| Compound | Symmetry | Case | Method | Remark | Result |
|---|---|---|---|---|---|
| monoclinic NbMo3As6 | No. 8 | neutral antisite Nb on the Mo sublattice (next to 6 As, 3 Mo and 2 Nb), 30-atom supercell, elemental reference states | HSE06 | doubtful: it includes the strain energy of another functional's geometry | ΔEf -0.60 eV |
| orthorhombic GeSiCSn | No. 26 | - | HISS | - | density of states within about 0.4 eV of the Fermi energy 0.015 states/eV per atom |
| hexagonal Zr4GaGeC2 | No. 187 | neutral vacant Ge site, 32-atom supercell, elemental reference states | MACE-MPA-0 (machine-learned potential) | - | ΔEf 1.87 eV |
| NbNi4Al5 | P4/mmm | - | MS0 | doubtful: it includes the strain energy of another functional's geometry | formation enthalpy -0.64 eV per atom |
| (101)-oriented tetragonal TiBi4 surface | No. 124 | 8.9 Å thick | HSE06 | doubtful: it includes the strain energy of another functional's geometry | specific surface energy 0.49 J/m2 |
| hexagonal Ti4Al3 | No. 176 | - | PBEsol | - | formation enthalpy -0.34 eV per atom |
| orthorhombic Y6Rh5Cu | No. 65 | - | r2SCAN+SOC | - | density of states within about 0.4 eV of the Fermi energy 0.510 states/eV per atom |
| MgY3Ag4 | P4/mmm | neutral Y vacancy (site 1 of 3), 32-atom cell, from the pure elements | r2SCAN | - | ΔEf 1.79 eV |
| tetragonal Ca2FeO3Br | No. 129 | - | rVV10 | not the ground state | formation enthalpy -2.38 eV per atom |
| (010)-oriented orthorhombic MoPAs surface | No. 36 | 11.5 Å thick | PBEsol | - | specific surface energy 1.24 J/m2 |
| monoclinic MgBe2S3 | No. 9 | - | GW (G₀W₀@PBEsol) | - | computed band gap 4.19 eV |
| tetragonal PtAu | No. 123 | - | MACE-MPA-0 (machine-learned potential) | - | bulk modulus 175 GPa |
| hexagonal strontium nickelate | No. 194 | - | LDA | - | direction-averaged hole mass mh (harmonic mean) 3.224 m_e |
| rhombohedral Fr2HCl | No. 166 | neutral vacant Fr site, 28-atom supercell, elemental reference states | PBEsol | - | ΔEf 2.85 eV |
| (11-20)-oriented rhombohedral LaFeSi2 surface | No. 166 | 7.8 Å thick | AM05 | doubtful: it includes the strain energy of another functional's geometry | specific surface energy 1.64 J/m2 |
| (100)-oriented tetragonal VPd5Au2 surface | No. 139 | 7.9 Å thick | r2SCAN | - | net magnetic moment μ 0.15 Bohr magnetons per atom |